Calculated properties

* an N dangling bond (backed by two Si and one Ga) near the interface of Si3N4 on the polar faces of Al0.25Ga0.75N, 1.5 Å into the amorphous Si3N4 from interface 1, the metal face, (0001), of Al0.25Ga0.75N against Si3N4, total charge 0, reaction: N• + H2 → N-H + H: hybrid DFT (HSE06) (remark: one path at one site in one model; the bonds that change differ from those named; the released atom ends up bonded, not free; not checked against measurements) FS energy referenced to the separated reactants, neutral dangling bond and gas-phase H<sub>2</sub> -1.58 eV, asymptotic reaction energy (separated reactants to separated products) -0.44 eV
* a Si dangling bond (backed by three O) near the interface of SiO2 on Si0.75Ge0.25(001) strained to Si, 3.6 Å into the amorphous SiO2 from interface 2, total charge 0, reaction: Si• + H2 → Si-H + H: r2SCAN+rVV10 (remark: one path at one site in one model; the products have a lower arrangement; the same calculation in HSE06 missed its lab check) FS energy referenced to the separated reactants, neutral dangling bond and gas-phase H<sub>2</sub> 0.29 eV
* a C dangling bond (backed by three Si) near the interface of SiO2 on the polar faces of 4H-SiC, 0.8 Å into the 4H-SiC from interface 2, the C face, (000-1), of 4H-SiC against SiO2, total charge 0, reaction: C• + H2 → C-H + H: hybrid DFT (HSE06) (remark: one path at one site in one model; the products have a lower arrangement; this method missed its lab check) FS energy referenced to the separated reactants, neutral dangling bond and gas-phase H<sub>2</sub> 0.42 eV
* Si3≡C• dangling bond near the Al<sub>2</sub>O<sub>3</sub>/4H-SiC(0001) interface, 0.9 Å into the 4H-SiC from interface 2, the C face, (000-1), of 4H-SiC against Al2O3, total charge 0, reaction: C• + H2 → C-H + H: HISS (remark: one path at one site in one model; the released atom ends up bonded, not free; the products have a lower arrangement; the same calculation in HSE06 missed its lab check) FS energy referenced to the separated reactants, neutral dangling bond and gas-phase H<sub>2</sub> 0.64 eV
* HfO<sub>2</sub> on SiO<sub>2</sub> on Si(110), Si dangling bond (backed by three Si, a centre of the Pb family) near the interface, 0.7 Å into the Si from interface 1, the upper (110) face of Si against SiO2, total charge 0, reaction: Si• + H2 → Si-H + H: DFT (r2SCAN) (remark: one path at one site in one model; the end was held apart, and is no minimum; the same calculation in HSE06 missed its lab check) FS energy referenced to the separated reactants, neutral dangling bond and gas-phase H<sub>2</sub> 1.20 eV